Pt5GaAs (platinum gallium arsenide) (P4/mmm, no. 123) by PET-OMat-S (machine-learned potential) => shear modulus (Hill average) 61.56 GPa, Young's modulus (Hill average) 166.8 GPa, elastic constant C11 257.6 GPa, elastic constant C12 172.2 GPa, elastic constant C13 152.2 GPa, elastic constant C33 250.4 GPa
Cs2SiF6 (Fm-3m, no. 225), under biaxial strain of +1% in the (111) plane by BLYP => calculated band gap 7.02 eV